Na3NiIn2O6 (C2/m) was studied in r2SCAN+U, where its effective mass of holes in the b direction equals 4.4 mₑ, its m*h (7° off [101]) equals 8.4 mₑ and its m*h (10° off [10−1]) equals 14 mₑ.
Within r2SCAN+U+rVV10, RbHgFe2Br8 (P-1) is found to have a valence-band hole effective mass at an angle of 2° to a of 13 mₑ.
cesium bismuth selenide (Cs3Bi7Se12) (Cm) was studied in r2SCAN+rVV10, where its effective mass of holes in the b direction equals 0.25 mₑ, its effective mass of holes in the c direction equals 0.41 mₑ and its mh* (⊥ bc plane) equals 14 mₑ.
Cu3VSe2S2 (Cmm2) was studied in r2SCAN, where its hole effective mass along the a axis equals 0.81 mₑ, its effective mass of holes in the c direction equals 0.83 mₑ and its effective mass of holes in the b direction equals 0.85 mₑ.